First-principles data

Crystal & Space group & Functional & Average electron effective mass [m_0] \\
\hline
orthorhombic CdMg2O4Zn & Pmmm & rVV10 & 0.20 \\